Computed values

r²SCAN run on C5Ta6 in C2/m, #12 finished: net magnetic moment μ = 0.00 μB/atom
r²SCAN+rVV10 run on Al3BaIr in Imma, #74, (0 1 1) surface plane finished: surface energy per unit area = 1.40 J/m^2
r²SCAN run on SrCu2Sb2 in P4/nmm finished: enthalpy of formation = -0.50 eV per atom
r²SCAN run on Hf3N4Sc in Pm-3m, #221, O at infinite dilution finished: ΔH_sol(O on N site) = -4.69 eV, N-site substitutional solution enthalpy of O at solute saturation = 0.98 eV, change in supercell volume on replacing one nitrogen atom with oxygen = 0.2 Å^3